Q: What does r2SCAN+rVV10 give for a shorted capacitor of wurtzite AlN (0001) between Si-ended CoSi2(111) electrodes (8 cation planes thick, fluorite-type CoSi2 strained to fit the film, abrupt single-domain model, at the interface that the polarization points toward) (remark: not checked against measurements; an electrode reconstructed)?
A: The areal density of Al(film)–Si(electrode) contacts is 12.0 per nm², the length of the shortest contact between aluminum in the film and silicon in the electrode is 2.41 angstrom, the mean contact distance between the film's aluminum and the electrode's silicon atoms is 2.68 angstrom, the areal density of Al(film)–Co(electrode) contacts is 6.0 per nm², the length of the shortest contact between aluminum in the film and cobalt in the electrode is 2.90 angstrom and the mean contact distance between the film's aluminum and the electrode's cobalt atoms is 2.92 angstrom.

Task: estimate the r2SCAN+rVV10 result for a wurtzite Al<sub>0.75</sub>Sc<sub>0.25</sub>N(0001) film sandwiched between Si-terminated NiSi<sub>2</sub>(111) electrodes under short-circuit conditions (8 cation planes thick, ordered alloy with zigzag chains of the rarer cation, fluorite-type NiSi2 strained to fit the film, abrupt single-domain model, at the interface that the polarization points toward) (remark: not checked against measurements).
Answer: areal density of Al(film)–Si(electrode) contacts 8.4 per nm², length of the shortest contact between aluminum in the film and silicon in the electrode 2.59 angstrom, mean contact distance between the film's aluminum and the electrode's silicon atoms 2.61 angstrom, areal density of Sc(film)–Ni(electrode) contacts 2.8 per nm², length of the shortest contact between scandium in the film and nickel in the electrode 2.88 angstrom and mean contact distance between the film's scandium and the electrode's nickel atoms 2.88 angstrom